Simulation summary

We ran DFT (r2SCAN) on interstitial Zn in hexagonal La2O3 in P-3m1 and found that its Bader charge of the Zn atom (defect charge -1) is -0.19 e.